First-principles data

RPBE//r2SCAN+rVV10 predicts that the reaction Si2H6(g) + Cl* → SiH3* + SiH3Cl(g) (exchange with a surface group; the two bonds swap partners) at a surface Si atom on Cl:Si(111) surface (cell area 1.15 nm²) (remark: not checked against measurements) has an energy of the separated products relative to the separated reactants of -0.03 eV.